According to r²SCAN, Sr2Au3Pb (R-3m) (on the lattice of Sr2Au3Ge) has a lowest optical-branch frequency at the BZ center (negative for an imaginary mode) of 34.00 cm⁻¹.

At the r2SCAN+D3(BJ) level, I1 La1 O1 (P4/nmm, tetragonal) shows a lowest optical-branch frequency at the BZ center (negative for an imaginary mode) of 62.88 cm⁻¹, an isotropic average of the lattice thermal conductivity tensor at 300 K of 6.014 W/(m·K), a phonon thermal conductivity κ_ph in the plane normal to c at 300 K of 8.457 W/(m·K) and a κ_l,avg (300 K, no isotope scattering) of 6.018 W/(m·K).

According to GGA-PBEsol, Pd1 Rh2 Ti3 (P4/mmm, tetragonal) has a lowest optical-branch frequency at the BZ center (negative for an imaginary mode) of 76.41 cm⁻¹.

At the r²SCAN level, CdAsP (P3m1) shows a lowest optical-branch frequency at the BZ center (negative for an imaginary mode) of 89.23 cm⁻¹.